DFT results

r2SCAN meta-GGA run on ordered Ge₂.₅Si₀.₅N₄ [I-4], -1% biaxial strain in the (001) plane finished: lattice strain Δd/d0 of the (001) planes = 1.084 %
r2SCAN meta-GGA run on Pb2ZrNbO6 [P4mm], +1.2% biaxial strain in the (001) plane finished: lattice strain Δd/d0 of the (001) planes = -1.194 %
DFT (PBEsol) run on BiNi₂Y₅ [I4/mcm], +2.4% biaxial strain in the (001) plane finished: lattice strain Δd/d0 of the (001) planes = -2.982 %
DFT (PBEsol) run on TiCu₄S₄ [I-42m], -4.5% biaxial strain in the (001) plane finished: lattice strain Δd/d0 of the (001) planes = 5.065 %
DFT (PBE) run on CrZrNbN₃ [I4mm], +1% biaxial strain in the (001) plane finished: lattice strain Δd/d0 of the (001) planes = -0.640 %
DFT (PBEsol) run on ordered In₀.₅Al₀.₅P [P-4m2], -1% biaxial strain in the (001) plane finished: lattice strain Δd/d0 of the (001) planes = 1.093 %
DFT-LDA run on Ni₃Co₃Mg₂C₂ [P-4m2], -3% biaxial strain in the (001) plane finished: lattice strain Δd/d0 of the (001) planes = 1.870 %
DFT (PBEsol) run on ZrBa₂Te₄ [I4/mmm], -2.4% biaxial strain in the (001) plane finished: lattice strain Δd/d0 of the (001) planes = 1.589 %
DFT (PBEsol) run on Ru₂SnPb₃O₉ [P4/mmm], +4.5% biaxial strain in the (001) plane finished: lattice strain Δd/d0 of the (001) planes = -4.351 %
PBE+D3(BJ) run on SnCdBa₂H₈ [P4mm], -1% biaxial strain in the (001) plane finished: lattice strain Δd/d0 of the (001) planes = 0.989 %
DFT (PBE) run on AlGa₆InN₈ [P-42m], -2.4% biaxial strain in the (001) plane finished: lattice strain Δd/d0 of the (001) planes = 2.527 %
DFT (PBE) run on Ti₂LaKO₆ [P4/mmm], -1.6% biaxial strain in the (001) plane finished: lattice strain Δd/d0 of the (001) planes = 1.264 %